First-principles data

ZrIrIn5 [P4/mmm], neutral Zr antisite on the In site (12-fold site), supercell size: 28 atoms
functional: r²SCAN+SOC
density of states within about 0.4 eV of the Fermi level: 0.437 states/eV per atom

Ta4Cu3 [P6/mmm]
functional: r2SCAN
density of states within about 0.4 eV of the Fermi level: 0.774 states/eV per atom
shear modulus (Hill average): 94.22 GPa
Young's modulus (Hill average): 244.3 GPa
elastic constant C11: 333.3 GPa
elastic constant C12: 149.6 GPa
elastic constant C13: 109.3 GPa

B2 VRu [Pm-3m], Hf on the Ru site, 25% Hf substitution
functional: MS2
density of states within about 0.4 eV of the Fermi level: 0.778 states/eV per atom

Ag2PO4 [Fddd], S on the P site, 1-in-6 replacement
functional: r2SCAN
density of states within about 0.4 eV of the Fermi level: 0.329 states/eV per atom

NbS [P3m1], vanadium on the Nb site, 1-in-18 replacement
functional: optB88-vdW
density of states within about 0.4 eV of the Fermi level: 0.620 states/eV per atom

Mn6Ga5 [P63/mmc], Ge substituting for Ga (next to 9 Mn), 1 in 20
functional: r2SCAN
density of states within about 0.4 eV of the Fermi level: 0.630 states/eV per atom
spin polarisation near the Fermi level: -24.37 %
net spin moment of the cell: 65.06 μB
largest spin moment on one atom: 3.094 μB

Zr14ReTe12 [I4/m]
functional: LDA
density of states within about 0.4 eV of the Fermi level: 0.642 states/eV per atom

La4NiGa3 [Pmm2]
functional: HSE06
density of states within about 0.4 eV of the Fermi level: 0.737 states/eV per atom